Simulation summary

Compound, System, Functional, Remark, Result
bare α-quartz SiO2(0001) reconstructed into surface Si–O–Si bridges, "etch step (*O)SiF3 + HF(g) → *OH + SiF4(g) (HF breaking the last Si-O back bond; once the site has reacted with 3 HF), 1.44 nm² slab model", transition-state theory on HSE06-D3(BJ)//r2SCAN+rVV10 with a ωB97M-V cluster correction, r2SCAN+rVV10 missed its lab check on barriers, "log10 reaction rate (s⁻¹ per free site, from gas, 1 Torr, 25 °C) -11.2; log10 reaction rate (s⁻¹ per free site, from gas, 1 Torr, 250 °C) -5.5; log10 reaction rate (s⁻¹ per free site, from gas, 1 Torr, 600 °C) -2.4; log10 of the elementary-step rate constant in s⁻¹ from the adsorbed state at T = 25 °C -4.4; log10 of the elementary-step rate constant in s⁻¹ from the adsorbed state at T = 250 °C 2.7"
clean Ge(111) 2×2 surface with Ge adatoms, "reaction SiH2Br2(g) → SiH2Br* + Br* (dissociative adsorption; SiH2Br goes to the Ge rest atom and Br to the Ge adatom) at an adatom and the nearest rest atom (bare Ge and bare Ge), lateral cell area of 1.66 nm²", transition-state theory on RPBE//r2SCAN+rVV10, r2SCAN+rVV10 missed its lab check on barriers, "base-10 logarithm of the per-site rate (s⁻¹, per free site) of barrier crossing from the gas at 1 Torr and 300 °C -4.5; base-10 logarithm of the per-site rate (s⁻¹, per free site) of barrier crossing from the gas at 1 Torr and 400 °C -3.7; base-10 logarithm of the per-site rate (s⁻¹, per free site) of barrier crossing from the gas at 1 Torr and 500 °C -3.1"
"Si(110), with one H on each top Si atom", "etch step (*Si)(*SiH)Si(OH)2 + HF(g) → (*Si)SiF(OH)2 + *SiH2 (HF breaking the Si-Si chain bond; once the site has reacted with 1 H2O), 1.25 nm² cell", transition-state theory on HSE06-D3(BJ)//r2SCAN+rVV10 with a CCSD(T) cluster correction, r2SCAN+rVV10 missed its lab check on barriers, "log10 reaction rate (s⁻¹ per free site, from gas, 1 Torr, 25 °C) -20.8; log10 reaction rate (s⁻¹ per free site, from gas, 1 Torr, 250 °C) -10.7; log10 reaction rate (s⁻¹ per free site, from gas, 1 Torr, 600 °C) -5.3; log10 of the elementary-step rate constant in s⁻¹ from the adsorbed state at T = 25 °C -17.8; log10 of the elementary-step rate constant in s⁻¹ from the adsorbed state at T = 250 °C -4.8; log10 of the elementary-step rate constant in s⁻¹ from the adsorbed state at T = 600 °C 2.2"
amorphous Si3N4 with NH2 and NH surface densities of 4.3 and 4.3 nm⁻², "etch step (*N)SiF3 + HF(g) → *NH + SiF4(g) (HF breaking the last Si-N back bond; once the site has reacted with 2 HF), Si site with initial Si-F bond lengths of 1.57, 1.58 and 1.59 Å and Si-N of 1.68 Å, cleavage of the 1.68 Å bond, 1.16 nm² surface cell", transition-state theory on rev-vdW-DF2//r2SCAN+rVV10, "r2SCAN+rVV10 missed its lab check on barriers; a higher saddle may lie on the way; its edge-sharing tetrahedra may be unusually reactive; one patch of a glass that a learned potential made; one site of one small amorphous model; the reference surface relaxed to a lower form; the surface is metastable, as it has a lower form", "log10 reaction rate (s⁻¹ per free site, from gas, 1 Torr, 250 °C) -6.8; log10 reaction rate (s⁻¹ per free site, from gas, 1 Torr, 600 °C) -3.1; log10 of the elementary-step rate constant in s⁻¹ from the adsorbed state at T = 25 °C -17.1; log10 of the elementary-step rate constant in s⁻¹ from the adsorbed state at T = 250 °C -4.5; log10 of the elementary-step rate constant in s⁻¹ from the adsorbed state at T = 600 °C 2.3"